First-principles data

[BEEF-vdW on rev-vdW-DF2 geometries] bare (101) surface of anatase TiO2, ordered monolayer of the thiol C6H6S (R-SH → RS* + H*, R = phenyl, H* on a surface anion) (remark: not checked against measurements; a small difference, which magnifies errors; at one density or more, not every molecule is bonded to the surface; at one density or more, protons moved, so the layer isn't quite the equation's product): reaction energy per additional molecule as coverage goes from 3.45 to 5.17 nm⁻² (negative if favourable) = 0.2 eV